First-principles data

crystal, space group, case, functional, remark, result
TaNbAl₂, "P4/mmm, #123", "neutral missing niobium atom, 32-atom supercell", TM, -, D(E) averaged from about 0.4 eV below to about 0.4 eV above EF 0.495 states/eV per atom
Sr₂Pd₃AuGa₄, "P-4m2, #115", "aluminum replacing gallium (site 1 of 3), 1 of 16 replaced", PBEsol, -, D(E) averaged from about 0.4 eV below to about 0.4 eV above EF 0.513 states/eV per atom
SnC, "R-3m, #166", "lithium replacing tin, 1 of 14 replaced", r2SCAN, -, D(E) averaged from about 0.4 eV below to about 0.4 eV above EF 0.149 states/eV per atom
NiCuS₄, -, nanosheet, HSE12, -, D(E) averaged from about 0.4 eV below to about 0.4 eV above EF 0.279 states/eV per atom
SrCaMnBiO₆, "Cm, #8", -, AM05, -, D(E) averaged from about 0.4 eV below to about 0.4 eV above EF 0.219 states/eV per atom; DOS spin polarization near EF 17.17 %; maximum atom-resolved spin moment 2.721 μB
ZrTi₄N₂, "R-3m, #166", "neutral zirconium-on-titanium antisite (site 1 of 2), 28-atom supercell", PBEsol, -, D(E) averaged from about 0.4 eV below to about 0.4 eV above EF 0.875 states/eV per atom
LaFeAl4, Pmma, "Cd substituting for Al (next to 6 Al, 2 Fe and 4 La), 1 in 16", HISS, -, D(E) averaged from about 0.4 eV below to about 0.4 eV above EF 0.350 states/eV per atom
ScHfPt, "Pnma, #62", "iron replacing platinum, 1 of 8 replaced", PBEsol, -, D(E) averaged from about 0.4 eV below to about 0.4 eV above EF 0.781 states/eV per atom
ZrTiPd₂Cu₂In₂, "P-4m2, #115", "germanium replacing indium (14-fold site), 1 of 8 replaced", HSE06, -, D(E) averaged from about 0.4 eV below to about 0.4 eV above EF 0.281 states/eV per atom
SnGe₄, "Cm, #8", "indium replacing tin (site 1 of 2), 1 of 6 replaced", HSE06, -, D(E) averaged from about 0.4 eV below to about 0.4 eV above EF 0.123 states/eV per atom
Zr₄InGe, "P4/mcc, #124", -, HSE06, -, D(E) averaged from about 0.4 eV below to about 0.4 eV above EF 0.657 states/eV per atom
1T-ZrTe₂, "P-3m1, #164", "magnesium replacing zirconium, 1 of 9 replaced", rVV10, doubtful, D(E) averaged from about 0.4 eV below to about 0.4 eV above EF 0.336 states/eV per atom
Sc₂Pt₃CuSi₄, "P-4m2, #115", "silver replacing platinum (12-fold site), 1 of 12 replaced", TM, -, D(E) averaged from about 0.4 eV below to about 0.4 eV above EF 0.429 states/eV per atom
La₂Ni₄AgP₃, "P-4m2, #115", -, WC, -, D(E) averaged from about 0.4 eV below to about 0.4 eV above EF 0.568 states/eV per atom
HfZrVTe₆, "Cm, #8", -, r2SCAN+D3(BJ), -, D(E) averaged from about 0.4 eV below to about 0.4 eV above EF 0.420 states/eV per atom; DOS spin polarization near EF 47.66 %; maximum atom-resolved spin moment 1.872 μB
V3Ru, Fm-3m, -, PBEsol, -, D(E) averaged from about 0.4 eV below to about 0.4 eV above EF 0.667 states/eV per atom
ZrTi₅C₆, "P4/mmm, #123", -, r2SCAN, -, D(E) averaged from about 0.4 eV below to about 0.4 eV above EF 0.140 states/eV per atom
HfSeTe, "P3m1, #156", -, r2SCAN+D3(BJ), -, D(E) averaged from about 0.4 eV below to about 0.4 eV above EF 0.160 states/eV per atom
CaScPt2Al, I-4m2, -, vdW-DF-cx, -, D(E) averaged from about 0.4 eV below to about 0.4 eV above EF 0.565 states/eV per atom
Zr₂AuAg, "P4/mmm, #123", "neutral missing zirconium atom, 32-atom supercell", r2SCAN+SOC, -, D(E) averaged from about 0.4 eV below to about 0.4 eV above EF 1.008 states/eV per atom
Hf₃Rh₂NiInAl₂, "Cm, #8", -, HSE12s, -, D(E) averaged from about 0.4 eV below to about 0.4 eV above EF 0.368 states/eV per atom
Ti2W3C2N3, P3m1, -, r2SCAN+rVV10, -, D(E) averaged from about 0.4 eV below to about 0.4 eV above EF 0.297 states/eV per atom; DOS spin polarization near EF -10.94 %; maximum atom-resolved spin moment 0.525 μB
Ti₂CSb, "R-3m, #166", -, MS1, -, D(E) averaged from about 0.4 eV below to about 0.4 eV above EF 0.790 states/eV per atom
Ti₃InS₆, "R-3, #148", "neutral missing indium atom, 40-atom supercell", r2SCAN, -, D(E) averaged from about 0.4 eV below to about 0.4 eV above EF 0.377 states/eV per atom
A15 Ti₃Pt, -, "molybdenum replacing titanium, 1 of 24 replaced", r2SCAN+SOC, -, D(E) averaged from about 0.4 eV below to about 0.4 eV above EF 1.078 states/eV per atom
Mg₂Si, "Pnma, #62", "calcium replacing magnesium (13-fold site), 1 of 32 replaced", AM05, -, D(E) averaged from about 0.4 eV below to about 0.4 eV above EF 0.230 states/eV per atom
Mg₂Ga, "R32, #155", "neutral missing magnesium atom (next to 6 Ga and 6 Mg), 24-atom supercell", r2SCAN+D3(BJ)-ATM, -, D(E) averaged from about 0.4 eV below to about 0.4 eV above EF 0.374 states/eV per atom
ThSi2-type YSi2, I41/amd, "As substituting for Si, 1 in 20", HISS, -, D(E) averaged from about 0.4 eV below to about 0.4 eV above EF 0.335 states/eV per atom
Pt₃In₄, "R-3m, #166", -, optB86b-vdW, -, D(E) averaged from about 0.4 eV below to about 0.4 eV above EF 0.418 states/eV per atom
Zr₄AlAs, "P4/mcc, #124", -, r2SCAN, -, D(E) averaged from about 0.4 eV below to about 0.4 eV above EF 0.599 states/eV per atom
Hf₃ZrC₂N₂, "P4mm, #99", "neutral missing hafnium atom (site 1 of 3), 32-atom supercell", LDA, doubtful, D(E) averaged from about 0.4 eV below to about 0.4 eV above EF 0.235 states/eV per atom
AgCu₄AuSn₂, "Amm2, #38", "neutral tin-on-copper antisite (site 1 of 2), 32-atom supercell", HSE06, -, D(E) averaged from about 0.4 eV below to about 0.4 eV above EF 0.216 states/eV per atom